DFT results

When the gas-phase protolysis Co(CH2CHCH2)(CO)3 + N2H4 → Co(NH2NH)(CO)3 + CH3CHCH2 is calculated with ωB97X-D3(BJ), the new Co–N bond length in the first product is 1.91 Å, the Mayer bond order of the first product's new cobalt–nitrogen bond is 1.32, the Hirshfeld partial charge on the Co atom of the first product is -0.03 e, the length of the new hydrogen–carbon bond in the second reaction product is 1.10 Å and the Mayer bond order between the newly bonded H and C atoms in the second product is 0.96.